Calculated properties

crystal  space group  case  method  result
trigonal elemental sulfur  P3_121, no. 152  (11-20)-plane biaxial strain: +0.8%  PBE+D3(BJ)  out-of-plane strain ε_⊥ for the (11-20) orientation -0.915 %
monoclinic Bi3V3N8  Pm, no. 6  ε_[100] = +1.2%, uniaxial  DFT (PBE)  hole effective mass m_h* harmonically averaged over directions 0.757 mₑ; total energy per atom referenced to zero strain 0.268 meV/atom; uniaxial stress (tension positive) 0.546 GPa